1. Bi3SbTe6 (Pm, No. 6): r2SCAN+D3(BJ) effective mass of electrons 0.12 m₀
2. BaSrPI (R3m, No. 160), (11-20) surface, 9.2 Å thick: DFT-PBEsol specific surface energy 0.60 J/m^2
3. Sn5ZnO6 (Pm), sheet, 2 layers: r2SCAN+D3(BJ) average nearest-neighbor distance ⟨d_NN⟩ 2.124 Å, distance between the outermost atomic planes 7.345 Å, mean interlayer spacing ⟨d⟩ 4.854 Å
4. SnGe2SeTe2 (P3m1, No. 156), (11-20) surface, 4.2 Å thick: HSE06@PBE calculated minimum direct energy gap 1.121 eV
5. ordered In0.2Ga0.8Sb (Cm, No. 8), Zn_{Ga} (site 3 of 4), 1/12 substitution: PBE+D3(BJ) (remark: doubtful: it includes the strain energy of another functional's geometry) substitution energy 0.38 eV
6. GeSnSTe (Amm2), sheet, 2 layers: rev-vdW-DF2 cleaving energy 0.51 J/m^2
7. calcium dichloride (R3m, No. 160): PBE+D3(BJ) length of lattice vector a 16.52 Å, lattice parameter c 16.31 Å
8. TaWN2 (Pmm2), neutral Ta vacancy (site 2 of 2), 24-atom cell: DFT (r2SCAN) density of states within about 0.4 eV of the Fermi energy 0.265 states/eV per atom
9. Li3Ag (Fm-3m), neutral Li vacancy (next to 8 Li), 32-atom cell, Ag-rich: optB88-vdW (remark: doubtful: it includes the strain energy of another functional's geometry) defect formation enthalpy ΔH_f 0.08 eV
10. Na2HgO2, (110)-cut slab, thickness ≈ 7 Å, Ca substituted for the outermost Hg: DFT-PBE average nearest-neighbor distance ⟨d_NN⟩ 2.170 Å, distance between the outermost atomic planes 6.546 Å, first-neighbor distance from a substitutional site to the film's host atoms 2.071 Å
11. A-lanthanum sesquioxide, As_{O} (4-fold site), 1/18 substitution: DFT-PBE substitution energy 7.54 eV
12. ordered AlTe0.5Se0.5, free-standing 2D crystal: PBE+D3(BJ) (remark: doubtful) conduction band minimum below the vacuum level 3.49 eV
13. SnPb5S4Se2 (P2/m, No. 10), neutral S_{Pb} (site 3 of 3), 24-atom simulation cell: r2SCAN+rVV10 calculated electronic gap between occupied and empty levels 0.000 eV
14. K2Au3, (100)-cut slab, thickness ≈ 7 Å, Ag substituted for the outermost Au: r2SCAN+D4 workfunction 2.92 eV
15. WTiO4 (Cmmm, No. 65): CHGNet 0.3.0 (machine-learned potential) (remark: doubtful: it relaxed to a cell whose proportions differ from the given one's by over 8%) volume per atom 11.5 Å^3/atom
16. ordered Na0.75Li0.25F (Pm-3m, No. 221): DFT-PBE (remark: doubtful: the cell and its end members may not have kept one structure) formation energy referenced to the Fm-3m phases of LiF and NaF 50.17 meV/atom
17. BiI3-type iron trichloride, free-standing 2D crystal, 2 ML: rVV10 (remark: not the ground state) conduction band minimum below the vacuum level 6.89 eV
18. Pt2AgCu4Al3 (Cm, No. 8), (010) surface, 4.2 Å thick: DFT-PBE average nearest-neighbor distance ⟨d_NN⟩ 2.499 Å, vertical distance between the film's topmost and bottommost nuclei 2.577 Å, minimum atomic pair distance r_min 2.448 Å
19. zirconium triselenide (P21/m, No. 11), free-standing 2D crystal, layer count 1: LDA+SOC E_vac − E_VBM 5.44 eV
20. ordered RbCl0.5Br0.5 (P4/mmm, No. 123): DFT-PBEsol calculated energy band gap 4.22 eV
21. tantalum(IV) selenide, free-standing 2D crystal: DFT-PBE workfunction 5.37 eV
22. ScSi2TaO8 (I-4m2, No. 119), neutral V_{O} (site 2 of 2), 36-atom host supercell, chemical potentials taken from the elemental phases: rSCAN (remark: doubtful: it includes the strain energy of another functional's geometry) defect formation enthalpy ΔH_f 5.93 eV
23. SnSi7C8 (Cm), Sb substituting for Si (site 5 of 7), 1 in 14: DFT (r2SCAN) length of lattice vector a 21.41 Å, b-axis length 3.175 Å, lattice parameter c 5.499 Å, average nearest-neighbor distance at the 4-coordinate dopant site 2.092 Å, volume change per atom 2.947 %
24. VSnS3Se (P21/m, No. 11), free-standing 2D crystal, layer count 1: PBE+D3(BJ) cleaving energy 0.41 J/m^2